| Crystal | Space group | Functional | E_f [eV per atom] |
|---|---|---|---|
| Pd5PtIn6 | Cmmm | r2SCAN | -0.56 |